Simulation summary

Formula; Space group; Method; Result
Li6CoO4; P42/nmc; r2SCAN+U; calculated electronic band gap 3.5 eV
tetragonal BaYTe2F; P4/mmm, tetragonal; r2SCAN+rVV10; "shear modulus μ 28.2 GPa; Young's modulus of elasticity 71.4 GPa; Poisson's ratio 0.27; density 5.29 g cm⁻³; bulk modulus (K) 50.9 GPa; A^U 1.5"
monoclinic Cs5H3Br2; C2/m, monoclinic; r2SCAN+rVV10; "m_e*[010] 0.64 m_e; electron effective mass at 13° from the c axis 0.86 m_e; m_e* at 13° from the (100) plane normal 4.2 m_e"
monoclinic CoAsO2Cl; P21/m, monoclinic; HSE06; calculated minimum direct band gap 3.80 eV
monoclinic Ce2WMoN6; P21/c, monoclinic; r²SCAN; "4d-projected electron count per Mo site in the occupied bands 3.8; mean energy of the filled molybdenum 4d states measured from the Fermi level -4.64 eV; 2p-projected electron count per N site in the occupied bands 3.9; mean energy of the filled nitrogen 2p states measured from the Fermi level -3.95 eV"
tetragonal PdAgAuSn2; P4/nmm, tetragonal; r²SCAN; "free-carrier plasma frequency 5.46 eV; RMS Fermi velocity 8.09 ×10⁵ m/s; λ × ρ_0 14.2 ×10⁻¹⁶ Ω m²; minimum plasma frequency 5.44 eV; largest principal plasma frequency 5.50 eV; ρλ along the most favorable axis 13.8 ×10⁻¹⁶ Ω m²"
tetragonal SrCuSi3; I4mm, tetragonal; r²SCAN; "Sr-site V_zz 1.88 ×10²¹ V/m²; Sr-site field-gradient asymmetry parameter 0.00; Sr quadrupolar coupling magnitude 13.8 MHz; highest nuclear quadrupole resonance frequency of strontium 2.31 MHz; Cu-site V_zz -1.30 ×10²¹ V/m²; Cu-site field-gradient asymmetry parameter 0.00"
monoclinic K3Ti2Br9; P21, monoclinic; r2SCAN+U+rVV10; separation of the two highest valence bands in the VBM spin channel 0.06 eV
BaCe4S8; C2/m; r2SCAN+rVV10; mean energy of the filled sulfur 3p states measured from the Fermi level -2.39 eV
Al4TiO8; C2/m; r²SCAN; stiffness matrix element C46 -10.5 GPa
orthorhombic TaNiPt4; Cmmm, orthorhombic; r²SCAN; resistivity–mean free path product along the worst axis 20.1 ×10⁻¹⁶ Ω m²
ZrCuIn; F-43m; r²SCAN; "Pugh ratio (K/G) 1.72; P-wave velocity V_P 5.09 km s⁻¹; transverse sound velocity 2.91 km s⁻¹; average sound speed v_avg 3.24 km s⁻¹; Debye temperature 356 K; κ_L,min 0.83 W/mK"